1. KBeP (P-6m2): LAK volume 20.8 Å³/atom
2. calcium protactinium silicide (Ca2PaSi6) (P-3m1): PBEsol logarithmic mean energy of the phonons that couple 17.9 meV, product of λ and the phonons' mean square energy 224 meV²
3. TlCo3TeO8 (R-3m): r2SCAN+rVV10 magnetic moment 0.00 μB/atom
4. titanium bismuth antimonide (Ti6BiSb) (P-4m2), spin polarization neglected: PBE volume 18.2 Å³/atom
5. RhPd2Be3 (P4/mmm): r2SCAN volume 10.9 Å³/atom
6. lithium cerium beryllium oxide (Li2CeBeO4) (I-42m): r2SCAN formation energy -2.76 eV/atom
7. titanium tantalum cobalt germanide (Ti2TaCo6Ge3) (I4/mmm): r2SCAN density 9.39 g/cm³, energy above competing phases 36 meV/atom, cohesive energy 5.19 eV/atom, states at Fermi level 0.13 per eV per atom
8. strontium beryllium nitride (Sr2BeN2) (I4/mmm): a learned potential, on a structure that the potential relaxed and DFT didn't volume by a learned potential, on a structure that it relaxed and DFT didn't 17.07 Å³ per atom, formation energy by a learned potential, on a structure that it relaxed and DFT didn't -0.942 eV per atom, energy above rivals by a learned potential, on a structure that it relaxed and DFT didn't -40 meV per atom
9. Cs-Na-Al-Bi compound Cs2NaAlBi2 (Ibam): r2SCAN+rVV10 formation energy -0.53 eV/atom
10. cesium lithium sulfide (CsLi3S2) (C2/m): r2SCAN volume 22.0 Å³/atom
11. lithium copper manganese selenide (LiCuMn3Se4) (Pccm): r2SCAN calculated band gap 1.70 eV
12. B1 K1 O8 S2 (P-4): r2SCAN density 2.49 g/cm³, energy above competing phases 88 meV/atom, cohesive energy 4.66 eV/atom
13. scheelite-type ThGeO4: PBE0 calculated band gap 6.88 eV
14. scandium hafnium boride (ScHfB) (P-3m1): r2SCAN density 7.65 g/cm³, energy above competing phases 64 meV/atom, cohesive energy 6.00 eV/atom
15. uranium molybdenum boride (U2MoB6) (Pbam): r2SCAN largest atomic moment 1.53 μB, magnetisation 0.00 T, size of the spin polarisation at Fermi level 0.0 %, lead of parallel spins over the best other order -55 meV per magnetic atom
16. thorium manganese silicide (ThMnSi) (P4/nmm): r2SCAN largest atomic moment 3.50 μB, magnetisation 0.00 T, size of the spin polarisation at Fermi level 0.0 %, lead of parallel spins over the best other order -145 meV per magnetic atom